First-principles data

monoclinic Ga₂Au₈Sb (C2/m, monoclinic) / MACE-MPA-0 (machine-learned potential) / GH: 5.16 GPa / Young's modulus (Voigt–Reuss–Hill average): 15.20 GPa / Poisson's ratio from the Hill-averaged bulk and shear moduli: 0.472 / polycrystalline longitudinal sound velocity: 2.591 km/s / polycrystalline shear wave velocity: 0.591 km/s / Debye temperature from elastic wave velocities: 75.64 K
monoclinic V₂OH₂F₂ (C2/c, monoclinic) / GGA-PBEsol / GH: 36.93 GPa / Young's modulus (Voigt–Reuss–Hill average): 95.42 GPa / maximum phonon frequency at Γ (simulation cell): 1743 1/cm / largest atomic spin magnetic moment: 1.484 μ_B / Poisson's ratio from the Hill-averaged bulk and shear moduli: 0.292 / polycrystalline longitudinal sound velocity: 5.988 km/s
InAlGaBP4 (Pm) / SevenNet-l3i5 (machine-learned potential) / GH: 32.56 GPa / Young's modulus (Voigt–Reuss–Hill average): 83.39 GPa / enthalpy of mixing ΔH_mix from the Amm2 end members InAl₂BP₄ and InGa₂BP₄: -0.033 meV atom⁻¹ / Poisson's ratio from the Hill-averaged bulk and shear moduli: 0.281 / calculated Vickers hardness (empirical relation): 4.917 GPa / polycrystalline longitudinal sound velocity: 5.371 km/s
monoclinic AlW₅ (C2/m, monoclinic) / EAM (force field) / GH: 116.1 GPa / Young's modulus (Voigt–Reuss–Hill average): 298.3 GPa / maximum phonon frequency at Γ (simulation cell): 320.3 1/cm / Poisson's ratio from the Hill-averaged bulk and shear moduli: 0.285 / polycrystalline longitudinal sound velocity: 4.893 km/s / polycrystalline shear wave velocity: 2.683 km/s
rhombohedral Pb₃Mg₂S₃Se₂ (R-3m, rhombohedral) / PET-MAD-S 1.6 (machine-learned potential) / GH: 30.31 GPa / Young's modulus (Voigt–Reuss–Hill average): 77.54 GPa / elastic stiffness constant C11: 89.99 GPa / elastic stiffness constant C12: 37.92 GPa / elastic stiffness constant C13: 42.70 GPa / elastic stiffness constant C33: 101.3 GPa
orthorhombic AlSI (Pmn2₁, orthorhombic) / r2SCAN+D3(BJ) / GH: 12.70 GPa / Young's modulus (Voigt–Reuss–Hill average): 30.89 GPa
orthorhombic Au₅Cu₃ (Amm2, orthorhombic) / PET-MAD-S 1.6 (machine-learned potential) / GH: 23.86 GPa / Young's modulus (Voigt–Reuss–Hill average): 67.51 GPa / maximum phonon frequency at Γ (simulation cell): 176.4 1/cm / mixing energy relative to Cu and Au in the P63/mmc structure: -9.153 meV atom⁻¹ / Poisson's ratio from the Hill-averaged bulk and shear moduli: 0.414 / polycrystalline longitudinal sound velocity: 3.231 km/s
monoclinic InSbS₂ (Cm, monoclinic) / rVV10 / GH: 14.49 GPa / Young's modulus (Voigt–Reuss–Hill average): 38.14 GPa / Poisson's ratio from the Hill-averaged bulk and shear moduli: 0.316